DFT results

Crystal & System & Theory & Remark & 0 K thermochemical limit for the reaction [eV] \\
\hline
I-loss channel forming Mn(CO)4⁻ in DEA to gaseous MnI(CO)4 & - & ωB97M-V//ωB97X-D3(BJ) & not checked against measurements; far from the other functionals; the double hybrid and the other functionals disagree & 0.91 \\
the gas-phase dissociative ionization e⁻ + BCl(NH3) → B(NH3) + Cl⁺ + 2 e⁻ & - & r2SCAN-D4//ωB97X-D3(BJ) & not checked against measurements & 17.89 \\
gas-phase dissociative electron attachment e⁻ + OEt → MeCHO + H⁻ & parent molecule: ethoxyl radical & CCSD(T)//ωB97X-D3(BJ) & not checked against measurements; a structure keeps a stray imaginary mode & -0.08 \\
dissociative ionization of gaseous Re(O)H into ReO + H⁺ + 2 e⁻ by electron impact & - & ωB97M-V//ωB97X-D3(BJ) & not checked against measurements; a ground state's spin is unsure; lacks the spin-orbit correction & 16.55 \\
the gas-phase dissociative ionization e⁻ + Hf(NMe2)3(OiPr) → Hf(NMe2)3⁺ + OiPr + 2 e⁻ & - & PBE0-D3(BJ)//ωB97X-D3(BJ) & not checked against measurements & 10.40 \\
dissociation of an isolated YO(OH) molecule into Y(OH) and O⁻ upon capture of a free electron & - & PBE0-D3(BJ)//ωB97X-D3(BJ) & not checked against measurements & 4.79 \\
gas-phase DI channel e⁻ + CoHCl → 2e⁻ + CoH⁺ + Cl & - & r2SCAN-D4//ωB97X-D3(BJ) & not checked against measurements & 12.15 \\
the gas-phase dissociative ionization e⁻ + NiCl2(OH2) → NiCl(OH2) + Cl⁺ + 2 e⁻ & - & ωB97M-V//ωB97X-D3(BJ) & not checked against measurements; the double hybrid and the other functionals disagree & 16.36 \\
gas-phase dissociative electron attachment e⁻ + GeMe4 → GeMe3 + CH3⁻ & - & CCSD(T)//ωB97X-D3(BJ) & not checked against measurements & 3.43 \\
gas-phase dissociative ionization e⁻ + ZnMe2(py) → ZnMe(py) + CH3⁺ + 2 e⁻ & py: pyridine & r2SCAN-D4//ωB97X-D3(BJ) & not checked against measurements & 12.85 \\
gas-phase dissociative electron attachment e⁻ + MgCl(OSiMe3) → MgCl + OSiMe3⁻ & - & B2GP-PLYP-D3(BJ)//ωB97X-D3(BJ) & not checked against measurements & 2.02 \\
RhCl2 + Cl⁻ channel of DEA to gaseous RhCl3 & - & r2SCAN-D4//ωB97X-D3(BJ) & not checked against measurements; a ground state's spin is unsure & -1.26 \\
gas-phase dissociative electron attachment e⁻ + PbMe → Pb⁻ + CH3 & - & r2SCAN-D4//ωB97X-D3(BJ) & not checked against measurements & 0.79 \\
gas-phase dissociative ionization e⁻ + B(SiMe3)Cl2 → BCl2 + SiMe3⁺ + 2 e⁻ & - & ωB97M-V//ωB97X-D3(BJ) & not checked against measurements & 10.00 \\
dissociative electron attachment to gas-phase BrF$_{2}$ yielding BrF⁻ + F & - & r2SCAN-D4//ωB97X-D3(BJ) & not checked against measurements & -0.89 \\
gas-phase dissociative electron attachment e⁻ + In(OiPr) → In⁻ + OiPr & - & ωB97M-V//ωB97X-D3(BJ) & not checked against measurements; an atom's spin-orbit lowering may be too small & 3.20 \\
dissociative ionization of gaseous CCl$_{3}$Br into CCl$_{3}$ + Br⁺ + 2 e⁻ by electron impact & - & B2GP-PLYP-D3(BJ)//ωB97X-D3(BJ) & this method's mean absolute error is over its lab check's limit & 13.86 \\
dissociation of an isolated InOCl molecule into InCl and O⁻ upon capture of a free electron & - & B2GP-PLYP-D3(BJ)//ωB97X-D3(BJ) & not checked against measurements & 0.81 \\
gas-phase DI channel e⁻ + V(O)H$_{2}$ → 2e⁻ + V(O)H⁺ + H & - & PBE0-D3(BJ)//ωB97X-D3(BJ) & not checked against measurements & 10.54 \\
dissociative electron attachment to gas-phase OsOCl$_{3}$ yielding OsCl$_{3}$⁻ + O & - & ωB97M-V//ωB97X-D3(BJ) & not checked against measurements & 1.83 \\
dissociative electron attachment to gas-phase AsClBr$_{2}$ yielding AsClBr⁻ + Br & - & ωB97M-V//ωB97X-D3(BJ) & not checked against measurements; a ground state's spin is unsure & 0.62 \\
gas-phase electron-impact dissociative ionization e + Hf(NH$_{2}$)$_{4}$ → Hf(NH$_{2}$)$_{3}$⁺ + NH$_{2}$ + 2e & - & PBE0-D3(BJ)//ωB97X-D3(BJ) & not checked against measurements & 10.21 \\
the gas-phase dissociative electron attachment e⁻ + Ta(NtBu)H2 → TaH2 + NtBu⁻ & - & CCSD(T)//ωB97X-D3(BJ) & not checked against measurements; a ground state's spin is unsure & 6.27 \\
gas-phase dipolar dissociation e⁻ + TiF$_{4}$(NH$_{3}$) → TiF$_{4}$⁻ + NH$_{3}$⁺ + e⁻ & - & r2SCAN-D4//ωB97X-D3(BJ) & not checked against measurements & 9.55 \\
the gas-phase ion-pair formation e⁻ + InBr3(OMe2) → InBr3⁻ + Me2O⁺ + e⁻ & - & PBE0-D3(BJ)//ωB97X-D3(BJ) & not checked against measurements & 8.03 \\
electron-impact ion-pair formation from gas-phase MoF$_{5}$(SH) giving MoF$_{4}$(SH)⁺ and F⁻ & - & r2SCAN-D4//ωB97X-D3(BJ) & not checked against measurements & 9.53 \\
dissociative ionization of gaseous TiOBr$_{2}$ into TiBr$_{2}$ + O⁺ + 2 e⁻ by electron impact & - & r2SCAN-D4//ωB97X-D3(BJ) & not checked against measurements & 20.51 \\
gas-phase ion-pair formation e⁻ + Ni(allyl)2 → Ni(allyl)⁺ + allyl⁻ + e⁻ & - & B2GP-PLYP-D3(BJ)//ωB97X-D3(BJ) & not checked against measurements & 9.74 \\
gas-phase dissociative ionization e⁻ + C2H3F → CH2=CF + H⁺ + 2 e⁻ & parent molecule: fluoroethylene & PBE0-D3(BJ)//ωB97X-D3(BJ) & - & 18.25 \\
the gas-phase dissociative electron attachment e⁻ + Ge2H6 → GeH2(GeH3) + H⁻ & - & r2SCAN-D4//ωB97X-D3(BJ) & not checked against measurements & 2.69 \\
the gas-phase ion-pair formation e⁻ + IrMeCl → IrMe⁺ + Cl⁻ + e⁻ & - & PBE0-D3(BJ)//ωB97X-D3(BJ) & not checked against measurements; a ground state's spin is unsure & 8.10 \\
gas-phase dissociative ionization e⁻ + GaMeCl2 → GaMeCl⁺ + Cl + 2 e⁻ & - & CCSD(T)//ωB97X-D3(BJ) & not checked against measurements & 11.40 \\